DFT-PBEsol run on In4YSc3N8 (space group P3m1) (remark: doubtful) finished: hole effective mass m_h* harmonically averaged over directions = 3.982 m_0
DFT-PBEsol run on Zn6SeTe5 (space group No. 156) finished: hole effective mass m_h* harmonically averaged over directions = 0.193 m_0